{"formula": "Al2S2Te", "sg": "I41md", "xc": "PET-OMAD-S (machine-learned potential)", "formation energy [eV per atom]": -0.85}
{"formula": "V3S2", "sg": "I4/mmm", "xc": "HSEsol", "calculated electronic band gap [eV]": 0.00}
{"formula": "Ta2O5", "sg": "C2/m", "case": "+1% biaxial strain in the (100) plane", "xc": "AM05", "energy difference ΔE with respect to the unstrained lattice [meV per atom]": 1.568, "direction-averaged in-plane stress σ_ip (positive for tension) [GPa]": 1.390}
{"formula": "La3CuN", "sg": "P4/mmm", "xc": "PET-OMat-S (machine-learned potential)", "isotropic shear modulus μ (Hill approximation) [GPa]": 27.55, "VRH-averaged elastic modulus E [GPa]": 71.40, "C11 [GPa]": 95.13, "C12 [GPa]": 47.20, "C13 [GPa]": 31.90, "C33 [GPa]": 112.9}
{"formula": "NiAl2", "sg": "P-3m1", "xc": "LDA", "average DOS within approximately ±0.2 eV of the Fermi level [states/eV per atom]": 0.398, "average band velocity magnitude at E_F [10⁵ m/s]": 6.335}
{"formula": "zinc-blende AlN", "case": "+1.12% shear strain between [110] and [001]", "xc": "evGW@r2SCAN", "calculated electronic band gap [eV]": 5.54, "experiment": "unstrained AlN (zincblende, F-43m): band gap 5.4 eV (indirect)"}
{"formula": "TaNb2MoCo2", "sg": "Fmm2", "xc": "SevenNet-l3i5 (machine-learned potential)", "isotropic shear modulus μ (Hill approximation) [GPa]": 37.05, "VRH-averaged elastic modulus E [GPa]": 105.3, "ν_H": 0.421, "longitudinal wave velocity of the polycrystalline aggregate [km/s]": 5.079, "polycrystalline transverse sound velocity [km/s]": 1.876, "Debye temperature from elastic constants [K]": 255.6}
{"formula": "Mg2SiGeN4", "sg": "Pc", "xc": "optB88-vdW", "m_h* (harmonic average over directions) [mₑ]": 1.699}
{"formula": "Ga2Sc2AlN5", "sg": "R3m", "case": "at 12 GPa", "xc": "evGW0@r2SCAN", "calculated smallest valence-to-conduction band gap at the same k-point [eV]": 2.744}
{"formula": "ZrSeTe", "sg": "C2/m", "case": "-1.6% uniaxial strain along [100]", "xc": "rVV10", "average DOS within approximately ±0.2 eV of the Fermi level [states/eV per atom]": 0.153, "energy difference ΔE with respect to the unstrained lattice [meV per atom]": 0.807, "uniaxial stress (tension positive) [GPa]": -0.577}
{"formula": "ScAgO", "sg": "P4/nmm", "case": "on the lattice of LuAgO", "xc": "HSE06", "calculated electronic band gap [eV]": 0.00}
{"formula": "Pt2CuGa", "sg": "P4/mmm", "xc": "r²SCAN", "average DOS within approximately ±0.2 eV of the Fermi level [states/eV per atom]": 0.196, "average band velocity magnitude at E_F [10⁵ m/s]": 5.467}
{"formula": "Sc6Lu2InS3", "sg": "C2/m", "xc": "r2SCAN+rVV10", "formation energy [eV per atom]": -1.16}
{"formula": "TiIrRhPb", "sg": "I-4m2", "xc": "PET-OMat-S (machine-learned potential)", "isotropic shear modulus μ (Hill approximation) [GPa]": 56.38, "VRH-averaged elastic modulus E [GPa]": 152.7, "C11 [GPa]": 216.5, "C12 [GPa]": 151.8, "C13 [GPa]": 142.0, "C33 [GPa]": 266.7}
{"formula": "Cs2AgRhCl6", "sg": "P-3m1", "case": "+1% biaxial strain in the (10-10) plane", "xc": "PBEsol", "energy difference ΔE with respect to the unstrained lattice [meV per atom]": 0.401, "direction-averaged in-plane stress σ_ip (positive for tension) [GPa]": 0.219}
{"formula": "NiPtAu8", "sg": "P4/m", "xc": "rSCAN", "remark": "doubtful: it includes the strain energy of another functional's geometry", "energy of mixing ΔE_mix (reference states: PtAu4 and NiAu4, both in space group I4/m) [meV per atom]": -1.603}